Calculated properties

A surface Zr atom (bonded to 6 O, and to N of the adsorbate; 0.9 Å below the adsorbate-free surface's top heavy atom; one of 2 alike) beside intact adsorbed SiH(NMe2)3 on bare m-ZrO2(-111) surface (adsorbed at an areal density of 0.75/nm²) was studied in r2SCAN ΔSCF on r2SCAN+rVV10 geometries (remark: its lab check passed, but had no case like this; less sure for a transition metal in a compound), where its Zr 3d5/2 CLS in the initial-state approximation, relative to the substrate peak equals -0.20 eV.